Computed values

monoclinic GeNiPdSi in P21/m, (001) slab, d_slab = 6.0 Å
functional: PET-OMat-S (machine-learned potential)
surface energy σ: 1.04 J/m2

monoclinic CdMgO3Zn in P21, point defect V_{Mg}^{0}, 24 atoms/cell
functional: GGA-PBEsol
total magnetic moment per cell: 2 μ_B
largest local magnetic moment (spin contribution): 0.385 μ_B

monoclinic ordered RbCd4As2.5P0.5 in Pm
functional: SevenNet-l3i5 (machine-learned potential)
atomic volume: 28.2 Å³/atom

rhombohedral BiSbSnTe4 in R3m, sheet, thickness of 2 layers
functional: optB88-vdW
remark: doubtful
conduction band minimum below the vacuum level: 4.56 eV

monoclinic ordered Ga0.75Al0.25P0.5As0.5 in Cm, (010) slab, d_slab = 3.9 Å
functional: PET-OMAD-S (machine-learned potential)
surface energy σ: 0.65 J/m2

monoclinic ordered In2Te2.5S0.5 in Cm
functional: HSE06@PBE
calculated largest energy gap near the Fermi level: 1.280 eV
calculated energy separation between the highest filled and lowest empty states: 1.280 eV

orthorhombic ordered In0.4Al0.6P0.8As0.2 in Imm2
functional: GGA-PBEsol
atomic volume: 22.7 Å³/atom

trigonal MoS2Se2Ti in P3m1, point defect V_{Se}^{0} (next to 3 Mo), 24 atoms/cell
functional: LDA
DOS near E_F (about ±0.4 eV): 0.448 states/eV per atom

orthorhombic ordered Ca0.5Ba0.5ZrO3 in Amm2
functional: SevenNet-0 (machine-learned potential)
maximum zone-centre vibrational frequency of the computational cell: 745.1 cm^-1

α-AgCuO4P, point defect Ag_{P}^{0}, 28 atoms/cell
functional: r²SCAN
total magnetic moment per cell: 0.025 μ_B
largest local magnetic moment (spin contribution): 0.013 μ_B

rutile O2Sn, (100) slab, d_slab = 7.2 Å
functional: HSE06@PBE
E_vac − E_VBM: 9.16 eV
expt.: O2Sn (P42/mnm): ionisation energy 8.6 eV

monoclinic Al2CuNi in Cm, (010) slab, d_slab = 5.8 Å
functional: GGA-PBE
DOS near E_F (about ±0.2 eV): 0.500 states/eV per atom

orthorhombic Co2PtSi6 in Immm
functional: r²SCAN
atomic volume: 13.5 Å³/atom

WZ AlAs, (10-10) slab, d_slab = 7.0 Å
functional: GGA-PBE
surface energy σ: 0.61 J/m2

monoclinic ordered W0.5Mo0.5O2 in Cm, sheet, thickness of 2 layers
functional: r2SCAN+rVV10
calculated E_g^dir: 1.768 eV

Sb2SnTe4, point defect Sb_{Sn}^{0} in a sheet, 28-atom supercell, referenced to the pure elements
functional: vdW-DF
remark: doubtful: it includes the strain energy of another functional's geometry
energy of formation: 1.15 eV